Computed values

Q: What does AM05 give for substitutional platinum on the silver site in Ag1 As1 Cu1 O4 in I-4 (sublattice concentration 1/4) (remark: doubtful: the moment doesn't fit the electron count, so bands are partly filled on this k-mesh)?
A: The total spin moment per cell is 1.761 μ_B and the maximum site-projected spin moment is 0.308 μ_B.

Q: What does DFT-PBEsol give for a neutral N interstitial in Ga7AlN5P3 in Pm (32-atom cell) (remark: doubtful: the moment doesn't fit the electron count, so bands are partly filled on this k-mesh)?
A: The total spin moment per cell is 0.503 μ_B and the maximum site-projected spin moment is 0.172 μ_B.